DFT results

Formula & Space group & Case & Functional & IP [eV] \\
\hline
hexagonal MgCuP (magnesium copper phosphide) & P6$_{3}$mc & (11$\bar{2}$0) face, 11.8 Å film & sX-LDA & 4.1 \\
tetragonal Cs$_{2}$CuAuCl$_{6}$ (cesium copper gold chloride) & I4/mmm & (100) face, 3.6 Å film & optB88-vdW & 5.3 \\
Po3Bi2 & R-3m & sheet, 3 layers & PBEsol+D3 & 4.7 \\
Mg2ZnO3 & P4/nmm & (001) surface, 12.7 Å film & GGA-PBEsol & 5.1 \\